Computed values

[DD-r2SCANH with spin-orbit coupling] Bi₂Ti₂O₇ (space group Fd3̄m): excess of the least direct gap over the band gap by DD-r2SCANH = 0.00 eV
[DD-r2SCANH with spin-orbit coupling] LuHf₂ZrN₅ (space group Cm): excess of the least direct gap over the band gap by DD-r2SCANH = 0.57 eV
[DD-r2SCANH with spin-orbit coupling] Cu₃ZnGa₂Si₅AsP₁₂ (space group P1): excess of the least direct gap over the band gap by DD-r2SCANH = 0.04 eV
[DD-r2SCANH with spin-orbit coupling] LaAg₂AlS₄ (space group I222): excess of the least direct gap over the band gap by DD-r2SCANH = 0.34 eV
[DD-r2SCANH with spin-orbit coupling] BiGaO₃ (space group Pcca): excess of the least direct gap over the band gap by DD-r2SCANH = 0.05 eV
[DD-r2SCANH with spin-orbit coupling] Sc₄Sn₃O₁₂ (space group P1̄): excess of the least direct gap over the band gap by DD-r2SCANH = 0.12 eV
[DD-r2SCANH with spin-orbit coupling] RuTeSe (space group P2₁3): excess of the least direct gap over the band gap by DD-r2SCANH = 0.20 eV
[DD-r2SCANH with spin-orbit coupling] HgGa₂SnP₄ (space group I4̄): excess of the least direct gap over the band gap by DD-r2SCANH = 0.00 eV
[DD-r2SCANH with spin-orbit coupling] SrLaAlGeO₆ (space group R3): excess of the least direct gap over the band gap by DD-r2SCANH = 0.00 eV
[DD-r2SCANH with spin-orbit coupling] Ca3MoO6 (space group P21/c): excess of the least direct gap over the band gap by DD-r2SCANH = 0.19 eV
[DD-r2SCANH with spin-orbit coupling] LiGaBr₄ (space group I4̄): excess of the least direct gap over the band gap by DD-r2SCANH = 0.00 eV
[DD-r2SCANH with spin-orbit coupling] Ag₂HgGeS₄ (space group Pc): excess of the least direct gap over the band gap by DD-r2SCANH = 0.00 eV
[DD-r2SCANH with spin-orbit coupling] V2W2O11 (space group P-1): excess of the least direct gap over the band gap by DD-r2SCANH = 0.11 eV
[DD-r2SCANH with spin-orbit coupling] Cd₂ZnPSCl (space group Cc): excess of the least direct gap over the band gap by DD-r2SCANH = 0.03 eV
[DD-r2SCANH with spin-orbit coupling] spinel Lu₂CdSe₄: excess of the least direct gap over the band gap by DD-r2SCANH = 0.00 eV
[DD-r2SCANH with spin-orbit coupling] SrHfGe₂O₇ (space group C2): excess of the least direct gap over the band gap by DD-r2SCANH = 0.00 eV
[DD-r2SCANH with spin-orbit coupling] AcSCl (space group F4̄3m): excess of the least direct gap over the band gap by DD-r2SCANH = 0.10 eV
[DD-r2SCANH with spin-orbit coupling] Ta2WMo2O14 (space group C2/m): excess of the least direct gap over the band gap by DD-r2SCANH = 0.06 eV
[DD-r2SCANH with spin-orbit coupling] PbSc2ZrS6 (space group C2/m): excess of the least direct gap over the band gap by DD-r2SCANH = 0.27 eV
[DD-r2SCANH] CsNdTe2 (space group R-3m) (remark: 4f levels left out): excess of the least direct gap over the band gap by DD-r2SCANH = 0.75 eV
[DD-r2SCANH with spin-orbit coupling] NaLiWO₄ (space group P4₁22): excess of the least direct gap over the band gap by DD-r2SCANH = 0.00 eV
[DD-r2SCANH] Li2CaMgAl2N4 (space group P21/c): excess of the least direct gap over the band gap by DD-r2SCANH = 0.03 eV
[DD-r2SCANH with spin-orbit coupling] SrLaAlO₄ (space group Cmcm): excess of the least direct gap over the band gap by DD-r2SCANH = 0.00 eV
[DD-r2SCANH with spin-orbit coupling] LiLuO₂ (space group I4₁/amd): excess of the least direct gap over the band gap by DD-r2SCANH = 0.00 eV
[DD-r2SCANH] LiAlC (space group P4/nmm): excess of the least direct gap over the band gap by DD-r2SCANH = 1.43 eV
[DD-r2SCANH with spin-orbit coupling] ordered MgTe₀.₂Se₀.₆S₀.₂ (space group P1): excess of the least direct gap over the band gap by DD-r2SCANH = 0.00 eV
[DD-r2SCANH] NaMgB₁₃C (space group Ima2): excess of the least direct gap over the band gap by DD-r2SCANH = 0.19 eV
[DD-r2SCANH with spin-orbit coupling] CuI (space group P-3m1): excess of the least direct gap over the band gap by DD-r2SCANH = 0.00 eV
[DD-r2SCANH with spin-orbit coupling] Cs₂CaP₂S₆ (space group P2₁/c): excess of the least direct gap over the band gap by DD-r2SCANH = 0.14 eV
[DD-r2SCANH with spin-orbit coupling] InAlTeO6 (space group P-31c): excess of the least direct gap over the band gap by DD-r2SCANH = 0.13 eV
[DD-r2SCANH with spin-orbit coupling] Pb₂HfO₆ (space group P4₂/mnm): excess of the least direct gap over the band gap by DD-r2SCANH = 0.00 eV
[DD-r2SCANH with spin-orbit coupling] Hg₃Ga₂S₆ (space group P2₁): excess of the least direct gap over the band gap by DD-r2SCANH = 0.00 eV